With HSE06, we obtain for Y2Mn3OsSi4 [P-4m2, #115] (remark: doubtful) a formation energy of -0.63 eV per atom.